Calculated properties

At the DFT (r2SCAN) level, an O atom (bonded to 3 Ga; 2.59 Å from the defect) at interstitial H (charge +1; as a hydroxyl; nearest metals Ga at 2.3 Å, Ga at 2.7 Å, In at 2.7 Å, Ga at 2.8 Å and Ga at 2.9 Å) in amorphous In-Ga oxide (In:Ga = 1:2) (remark: such values missed their lab check; a learned potential made the glass; includes a lasting rearrangement of the glass) shows a ¹⁷O QCC (C_Q) of 4.27 MHz and an asymmetry parameter of the nuclear quadrupole interaction of 0.07.